BaV2O6·H2O in P212121 / SCAN / ΔE_f -2.4 eV atom⁻¹
CrB-type YSi in Cmcm / PBE / V/N 22 Å³/atom